## Ti₆O₂N in #162, neutral nitrogen monovacancy
DFT-r2SCAN results
change of the net moment by a vacancy: 0.00 μB

## Ti₃V₃C in #227, (110)-oriented surface
DFT-r2SCAN results
surface energy: 2.09 J/m²

## V6RuGa in Pm-3
DFT-r2SCAN results
density: 7.42 g/cm³
energy above competing phases: 26 meV/atom
cohesive energy: 4.93 eV/atom
states at Fermi level: 0.83 per eV per atom

## AlSb₂Te₂Br₄ in #2
r²SCAN+rVV10 results
volume: 33.5 Å³ per atom

## Sc₂V₃O₈ in #12
DFT-r2SCAN results
elongation of the equilibrium shape: 1.09
flatness of the equilibrium shape: 1.02
share of the equilibrium shape on its main form of face: 32 %
mean surface energy of the equilibrium shape: 1.28 J/m²
formation energy of a 5 nm particle: -3.008 eV per atom
sphericity of the equilibrium shape: 0.924

## ordered AlSb₀.₁₂₅As₀.₈₇₅ in #216
evGW0 results
calculated band gap: 2.04 eV

## monoclinic HfO2 in P21/c, C on O's site
r²SCAN, against HSE06's band edges results
peak of the defect's emission: 1.78 eV
defect's classical barrier to capture: 0.75 eV

## MnPt₅Ge in #123
DFT-r2SCAN results
volume: 15.7 Å³ per atom

## Ca4ZnO5 in I4
DFT-r2SCAN results
volume: 13.0 Å³ per atom

## Pb₃Bi₂S₆ in #12
r²SCAN+rVV10 results
density: 7.10 g/cm³
energy above competing phases: 4 meV/atom
cohesive energy: 3.56 eV/atom
experiment: density = 7.07 g/cm³ (xilingolite, calculated from measured cell, X-ray cell)

## AgCuAl₂O₄ in #187
DFT-r2SCAN results
remark: no self-trapped carrier was found
hole self-trapping energy: 0.00 eV

## TiW₁₅Ru₄₈ in #42
DFT-r2SCAN results
density: 14.14 g/cm³
energy above competing phases: 18 meV/atom
cohesive energy: 6.72 eV/atom
states at Fermi level: 1.10 per eV per atom

## ordered Hf₀.₁₂₅Ti₀.₈₇₅N in #225, neutral nitrogen monovacancy, N-rich conditions
DFT-r2SCAN results
formation energy: 2.91 eV

## Ca₈Ge₇AsO₂₄ in #2
r²SCANh results
volume: 10.4 Å³ per atom

## Cs₂₄Cr₇O₂₄(AsO₄) in #1
DFT-HSE06 results
remark: the magnetic order is undecided
net magnetic moment: 0.05 μB per atom

## ordered CdTe₀.₈S₀.₂ in #160, neutral sulfur monovacancy, S-rich conditions
DFT-r2SCAN results
formation energy: 2.53 eV

## Sr₃IrO₆ in #14
DFT-r2SCAN results
volume: 14.7 Å³ per atom

## HfNi₂ZnAl₄ in #139
DFT-r2SCAN results
bulk modulus: 133 GPa

## Hf2Ir in Fd-3m, (110) surface
DFT-r2SCAN results
remark: perhaps lowered by a distortion
surface energy: 2.07 J/m²

## monoclinic perovskite BiMnO₃ in #15
r²SCAN+U results
shear modulus: 58 GPa
Young's modulus: 148 GPa

## Pr₂CuS in #63
DFT-HSE06 results
remark: 4f levels left out
calculated band gap: 0.00 eV

## ZrV₂Se₄ in #8, neutral selenium monovacancy, Se-rich conditions
r²SCAN+rVV10 results
formation energy: 4.13 eV

## B₄PF₉ in #62
DFT-r2SCAN results
formation energy: -2.39 eV per atom

## ordered HgGe₀.₅Si₀.₅P₂ in #82
HSE06 with spin-orbit coupling where it matters, at 300 K results
density-of-states mass of the holes in HSE06: 0.38 mₑ